DFT results

Task: estimate the GGA-PBEsol result for CdHgSSe in R3m (-2% biaxial strain in the (0001) plane).
Answer: strain normal to the (0001) plane 1.839 %

Q: What does GGA-PBE give for HfTiSiGe in Pmm2 (at 4 GPa)?
A: The lattice constant a is 3.775 Å, the lattice constant b is 7.506 Å, the lattice constant c is 4.631 Å, the density is 8.277 g/cm³, the mean distance to the nearest neighbour is 2.631 Å and the shortest distance from Hf to its first shell of neighbours is 2.729 Å.

Q: What does PBE+D3(BJ) give for TaCl5 in P21/c?
A: The density is 3.351 g/cm³, the mean distance to the nearest neighbour is 2.292 Å and the mean distance from the Ta site to its 5 nearest neighbours is 2.300 Å.
In the lab, TaCl5 (C2/m) shows a density of 3.7 g/cm³.

Q: What does r²SCAN give for Ti5Te4 in I4/m?
A: The theoretical band gap is 0.00 eV.

Q: What does GGA-PBEsol give for InGaAlAs3 in P3m1?
A: The lowest optical phonon at the zone centre (negative if imaginary) is 42.55 cm⁻¹.

Task: estimate the PET-OMAD-S (machine-learned potential) result for Mg2AsI in R3m (-1.5% biaxial strain in the (0001) plane).
Answer: lowest optical phonon at the zone centre (negative if imaginary) 38.42 cm⁻¹

Task: estimate the GGA-PBEsol result for Mg3Zn2Cd3Te8 in Pm.
Answer: hole mass (harmonic mean over directions) 0.260 m_e

Q: What does HSE give for Y2CdP2Br2 in R3m (-1.5% biaxial strain in the (0001) plane)?
A: The theoretical smallest direct gap is 1.201 eV.

Task: estimate the LDA result for orthorhombic BiNiO3 in Pnma (+2% biaxial strain in the (001) plane).
Answer: lattice constant a 5.537 Å, lattice constant b 7.599 Å, lattice constant c 5.158 Å, density 9.661 g/cm³, mean distance to the nearest neighbour 2.012 Å and shortest distance from Bi to its first shell of neighbours 2.294 Å

Task: estimate the GGA-PBE result for SnGe in P6_3mc (+1.6% uniaxial strain along [11-20]).
Answer: lowest optical phonon at the zone centre (negative if imaginary) 37.27 cm⁻¹

Task: estimate the MACE-MPA-0 (machine-learned potential) result for RbKPtI6 in F-43m.
Answer: shear modulus (Hill average) 4.37 GPa, Young's modulus (Hill average) 11.34 GPa, elastic constant C11 14.03 GPa, elastic constant C12 7.02 GPa, elastic constant C44 5.06 GPa and Poisson's ratio (Hill average) 0.298

Task: estimate the GGA-PBEsol result for an atomically thin sheet of nickelous oxide (on the lattice of SnO) (remark: doubtful).
Answer: mean distance to the nearest neighbour 1.905 Å, height between the outermost atoms 0.467 Å and mean distance from the Ni site to its 4 nearest neighbours 1.905 Å